Calculated properties

formula & symmetry & theory & shear modulus [GPa] & Young's modulus [GPa] \\
\hline
Pb$_{3}$TiO$_{5}$ & No. 4 & r2SCAN+rVV10 & 24 & 58 \\
Hf$_{3}$Cr$_{2}$Ga$_{6}$ & No. 59 & r²SCAN & 73 & 180 \\
RhZn$_{4}$ & No. 87 & r²SCAN & 44 & 120 \\
Sc$_{2}$TeSe$_{2}$ & No. 71 & r²SCAN & 31 & 76 \\
CaSi$_{2}$O$_{5}$ & No. 2 & r²SCAN & 83 & 208 \\
Al2TeS2 & Cc & r²SCAN & 20 & 49 \\
ScHf$_{4}$TaGe$_{4}$ & No. 83 & r²SCAN & 90 & 222 \\
CaNiGe$_{2}$O$_{6}$ & No. 15 & r2SCAN+U & 55 & 143 \\
Pd$_{5}$InAs & No. 123 & r²SCAN & 59 & 157 \\
12R-Rb2LiFeF6 & R-3m & r2SCAN+U & 25 & 64 \\
Sr$_{2}$FePdO$_{6}$ & No. 148 & r²SCAN & 40 & 110 \\
Ca$_{3}$Ag$_{2}$Zn$_{2}$P$_{4}$ & No. 164 & r²SCAN & 41 & 103 \\